Calculated properties

According to RPBE//rev-vdW-DF2, the reaction Ta(NH3)I4* → Ta(NH2)(HI)I3* on N-terminated ε-TaN(10-11) (remark: this method puts whole depositions too far uphill) has a ΔEr (each adsorbed species calculated separately) of 1.20 eV.